When CdCl2-type NiCl2 (R-3m) is calculated with PBE+D3(BJ) (remark: doubtful), the electron effective mass is 1.24 electron masses. We ran WC on orthorhombic SnSi5 (#44) (remark: doubtful: the gap is so narrow that the bands may be inverted) and found that its electron effective mass is 0.26 electron masses. We ran rev-vdW-DF2 on orthorhombic germanium monosulfide (#62) ((100) plane strained biaxially by +1.2%) (remark: doubtful) and found that its electron effective mass is 0.28 electron masses. We ran revPBE on InAlSb2 (P-4m2) and found that its electron effective mass is 0.04 electron masses. When monoclinic MgZnO2 (#8) is calculated with PBE, the electron effective mass is 0.27 electron masses. When tetragonal CsSrClI2 (#123) is calculated with PBE, the electron effective mass is 0.35 electron masses. We ran PBE on Na3SbS4 (I-43m) (at 2 GPa) and found that its electron effective mass is 0.80 electron masses. When hexagonal WMoSe4 (#187) ((0001) biaxial strain, ε∥ = +2%, ε⊥ = 0) is calculated with GFN1-xTB (tight binding), the electron effective mass is 0.94 electron masses. When monoclinic Mg2GaAl3O8 (#12) ((100) biaxial strain, ε∥ = -2.4%, ε⊥ = 0) is calculated with PBE, the electron effective mass is 0.35 electron masses. We ran PBEsol on BiCu3S3 (R-3) and found that its electron effective mass is 0.20 electron masses. We ran r2SCAN on orthorhombic MoW3Te8 (#44) (-1.5% [001] uniaxial strain) (remark: doubtful) and found that its electron effective mass is 0.44 electron masses. When HfZrO4 (P-4m2) (+1% uniaxial strain along [001]) is calculated with WC, the electron effective mass is 0.89 electron masses. We ran revPBE on tetragonal Sr2HfZrO6 (#123) (keeping the Ba2HfZrO6 lattice) and found that its electron effective mass is 0.53 electron masses. We ran PBE+D3(BJ) on cubic SbNa3 and found that its electron effective mass is 0.06 electron masses. We ran RPBE on rhombohedral cesium hexafluorobismuthate (#148) and found that its electron effective mass is 1.85 electron masses. We ran PBEsol on rhombohedral Bi2AlFeO6 (#146) (remark: not the ground state; doubtful) and found that its electron effective mass is 5.44 electron masses.